{"formula": "InGaNAs", "sg": "R3m", "xc": "PET-OMat-S (machine-learned potential)", "Hill-averaged shear modulus GH [GPa]": 15.17, "isotropic Young's modulus in the Voigt–Reuss–Hill (VRH) scheme [GPa]": 42.27, "elastic constant C11 [GPa]": 70.52, "elastic constant C12 [GPa]": 52.33, "elastic constant C13 [GPa]": 61.59, "elastic constant C33 [GPa]": 144.2}
{"formula": "hexagonal TaNbN₂", "sg": "P-6m2", "xc": "PBE", "near-Fermi-level density of states (DOS, window half-width ≈ 0.2 eV) [states/eV per atom]": 0.068, "Hill-averaged shear modulus GH [GPa]": 229.1, "isotropic Young's modulus in the Voigt–Reuss–Hill (VRH) scheme [GPa]": 557.2, "elastic constant C11 [GPa]": 604.8, "elastic constant C12 [GPa]": 199.8, "elastic constant C13 [GPa]": 138.1}